DFT results

When monoclinic Cu$_5$Co$_3$ (P2/m, no. 10) is calculated with SevenNet-l3i5 (machine-learned potential), the K$_0$ is 200 GPa.
When hexagonal GaAl$_3$CoRuSc$_3$ (P$\bar{6}$, no. 174) is calculated with MACE-MPA-0 (machine-learned potential), the K$_0$ is 107 GPa.
When hexagonal Al$_3$PdCa$_3$Ge$_2$ (P$\bar{6}$2m, no. 189) is calculated with PET-OMAD-S (machine-learned potential), the K$_0$ is 70 GPa.
When monoclinic Ga$_2$InSc$_2$N$_5$ (C2/m, no. 12) is calculated with PET-OMat-S (machine-learned potential), the K$_0$ is 188 GPa.